DFT results

- rhombohedral Sn4AuCo2 (space group R-3m, no. 166): PBEsol+DMFT largest screened d-shell local moment in the paramagnetic phase 0.127 μB, largest equal-time local magnetic moment of any d shell 1.346 μB, quasiparticle mass enhancement 1.271
- rhombohedral VNiCo4S8 (space group R3m, no. 160), neutral nickel-on-sulfur antisite defect (next to 4 Co), 28-atom supercell: PBEsol+DMFT largest screened d-shell local moment in the paramagnetic phase 1.331 μB, largest equal-time local magnetic moment of any d shell 1.796 μB
- orthorhombic PtCo5Mn6 (space group Immm, no. 71), neutral cobalt vacancy (site 1 of 3), 24-atom supercell: PBEsol+DMFT largest screened d-shell local moment in the paramagnetic phase 3.467 μB, largest equal-time local magnetic moment of any d shell 3.646 μB
- BaMnRhP2 (space group I-4m2): PBEsol+DMFT largest screened d-shell local moment in the paramagnetic phase 0.598 μB, largest equal-time local magnetic moment of any d shell 2.061 μB, quasiparticle mass enhancement 1.469
- trigonal NbTa2B6 (space group P-31m, no. 162), neutral tantalum vacancy, 27-atom supercell: PBEsol+DMFT largest screened d-shell local moment in the paramagnetic phase 0.003 μB, largest equal-time local magnetic moment of any d shell 1.673 μB
- orthorhombic TaMo2VS8 (space group Pmm2, no. 25), chromium at the molybdenum position (site 2 of 2), site fraction 1/4: PBEsol+DMFT largest screened d-shell local moment in the paramagnetic phase 0.898 μB, largest equal-time local magnetic moment of any d shell 2.118 μB
- Fe3Pt2Pd, (101) film, about 10 Å thick ({301} on the underlying tetragonal axes), with Ag for the outermost Pt: PBEsol+DMFT largest screened d-shell local moment in the paramagnetic phase 2.847 μB, largest equal-time local magnetic moment of any d shell 2.964 μB
- tetragonal V2TiN (space group P4/nmm, no. 129), (100) surface plane, 7.5 Å thick: PBEsol+DMFT largest screened d-shell local moment in the paramagnetic phase 0.868 μB, largest equal-time local magnetic moment of any d shell 2.125 μB, quasiparticle mass enhancement 1.502
- CoPtPdCu (space group P4mm), Ni substituting for Co, 1 in 8: PBEsol+DMFT largest screened d-shell local moment in the paramagnetic phase 1.783 μB, largest equal-time local magnetic moment of any d shell 1.968 μB
- cubic Bi2Ni3Se2 (space group I213, no. 199), neutral selenium vacancy, 28-atom supercell: PBEsol+DMFT largest screened d-shell local moment in the paramagnetic phase 0.059 μB, largest equal-time local magnetic moment of any d shell 0.989 μB
- monoclinic TiHfTe4 (space group P2/m, no. 10), sheet, 1 monolayer: PBEsol+DMFT largest screened d-shell local moment in the paramagnetic phase 0.139 μB, largest equal-time local magnetic moment of any d shell 1.520 μB, quasiparticle mass enhancement 1.137
- tetragonal Zn3TiSc2 (space group P4/mmm, no. 123), (110) surface plane, 4.6 Å thick: PBEsol+DMFT largest screened d-shell local moment in the paramagnetic phase 0.955 μB, largest equal-time local magnetic moment of any d shell 1.943 μB, quasiparticle mass enhancement 1.452
- hexagonal GaRhZr (space group P-62m, no. 189), (10-10) surface plane, 6.2 Å thick: PBEsol+DMFT largest screened d-shell local moment in the paramagnetic phase 0.048 μB, largest equal-time local magnetic moment of any d shell 1.216 μB, quasiparticle mass enhancement 1.020
- cubic AlNiCoFe (space group F-43m, no. 216), neutral nickel-on-iron antisite defect, 32-atom supercell: PBEsol+DMFT largest screened d-shell local moment in the paramagnetic phase 2.569 μB, largest equal-time local magnetic moment of any d shell 2.776 μB
- Cu3Au-type Ir3Nb, tin at the iridium position, site fraction 1/24: PBEsol+DMFT largest screened d-shell local moment in the paramagnetic phase 0.040 μB, largest equal-time local magnetic moment of any d shell 1.694 μB
- tetragonal Co2LaSiP (space group I4mm, no. 107): PBEsol+DMFT largest screened d-shell local moment in the paramagnetic phase 0.366 μB, largest equal-time local magnetic moment of any d shell 1.407 μB, quasiparticle mass enhancement 1.639